Calculated properties

MgScNO (Pmma, No. 51) by PBEsol => conduction-band effective mass 0.71 m_e